First-principles data

| Compound | Symmetry | Functional | Drude plasma frequency [eV] | Square root of the mean-square Fermi velocity [×10⁵ m/s] | Product of resistivity and mean free path [×10⁻¹⁶ Ω m²] | Plasma frequency along the direction where it is lowest [eV] | Maximum Drude plasma frequency [eV] | ρ_0λ along the best axis [×10⁻¹⁶ Ω m²] |
|---|---|---|---|---|---|---|---|---|
| Pt3Zn4 | R-3m | r²SCAN | 6.30 | 8.53 | 11.0 | 5.74 | 6.57 | 10.1 |
| AgAsCuS4 | I-4 | r²SCAN | 1.45 | 1.75 | 45.6 | 1.23 | 1.55 | 41.2 |
| Al5InLa5 | P-6m2 | r²SCAN | 2.09 | 2.65 | 31.3 | 2.05 | 2.11 | 29.7 |
| Ca2FeGe4Ir3 | P-4m2 | r²SCAN | 2.97 | 3.55 | 21.5 | 1.45 | 3.49 | 15.9 |
| AuMg3Pt | Fmmm | r²SCAN | 5.74 | 8.19 | 13.1 | 5.47 | 5.98 | 12.2 |
| BaNi2In | P63/mmc | r²SCAN | 3.82 | 4.34 | 15.8 | 1.75 | 4.52 | 11.8 |
| ScMgIn | P-62m | r²SCAN | 1.79 | 4.14 | 65.9 | 1.51 | 2.25 | 43.5 |
| Al2HfPd4Ti | P-6m2 | r²SCAN | 4.06 | 3.87 | 12.6 | 3.17 | 4.44 | 10.7 |
| InPt | C2/m | r²SCAN | 4.90 | 7.14 | 15.9 | 3.32 | 6.38 | 10.2 |
| Sc4PdZn2Ga | R-3m | r²SCAN | 3.80 | 4.20 | 15.6 | 3.79 | 3.80 | 15.5 |
| AgGa5Zn4 | C2/m | r²SCAN | 7.88 | 11.4 | 9.59 | 6.76 | 8.69 | 8.23 |
| F12Rb6Zr | R-3 | r²SCAN | 0.15 | 0.13 | 300 | 0.12 | 0.17 | 266 |
| AlB8Ni9 | Cmcm | r²SCAN | 1.98 | 1.58 | 21.5 | 1.85 | 2.05 | 20.3 |
| Mg5Ru | C2/m | r²SCAN | 4.46 | 5.97 | 15.3 | 3.89 | 5.02 | 12.3 |
| HfPt2Rh | P4/mmm | r²SCAN | 4.60 | 4.19 | 11.1 | 4.53 | 4.74 | 10.0 |
| NbRhTe5 | Cmcm | r²SCAN+rVV10 | 3.02 | 4.95 | 28.1 | 1.92 | 4.07 | 17.1 |
| CaCo8La3P8 | P4/mmm | r²SCAN | 3.46 | 3.71 | 16.3 | 2.50 | 3.85 | 13.7 |
| Sc5Co4Au | P4/mmm | r²SCAN | 3.37 | 4.37 | 21.5 | 1.29 | 4.02 | 15.8 |
| Ba2Pt5Si | I4mm | r²SCAN | 4.22 | 6.84 | 19.9 | 2.24 | 4.93 | 14.9 |
| CuGePSe | R3m | r²SCAN | 1.47 | 3.83 | 91.0 | 1.10 | 1.63 | 77.1 |
| BaInSn | P-6m2 | r²SCAN | 3.80 | 6.33 | 22.5 | 2.48 | 4.31 | 18.2 |
| Al3RuZr2 | R-3m | r²SCAN | 3.57 | 3.14 | 13.5 | 3.19 | 4.22 | 10.6 |
| Mg2MnPd4Sb | R-3m | r²SCAN | 4.30 | 6.38 | 17.8 | 2.89 | 4.85 | 14.3 |
| MoCo2Zn2 | Cmmm | r²SCAN | 4.61 | 4.73 | 11.7 | 2.49 | 5.38 | 8.55 |
| Ba2GaSr | Cmcm | r²SCAN+rVV10 | 1.85 | 3.09 | 47.5 | 0.74 | 2.88 | 21.2 |
| BiHf2SbSc2 | I4mm | r²SCAN | 3.34 | 3.27 | 15.5 | 2.74 | 3.61 | 13.6 |
| GaS2Te3Y6 | C2/m | r²SCAN+rVV10 | 3.52 | 5.57 | 22.8 | 2.36 | 4.06 | 16.9 |
| B4CrTm | Pbam | r²SCAN | 0.69 | 2.31 | 250 | 0.59 | 0.76 | 199 |
| La6AlSb2 | P-62m | r²SCAN+rVV10 | 1.54 | 2.38 | 57.4 | 1.21 | 2.05 | 35.9 |
| MoRhW | I4mm | r²SCAN | 6.03 | 7.33 | 10.4 | 5.40 | 6.31 | 9.41 |
| Bi4InPd15 | P4/mmm | r²SCAN | 3.13 | 3.19 | 18.6 | 2.30 | 3.47 | 15.1 |
| AlIr5Mg2Si2 | P4/mbm | r²SCAN | 3.60 | 4.86 | 20.7 | 2.61 | 5.03 | 10.2 |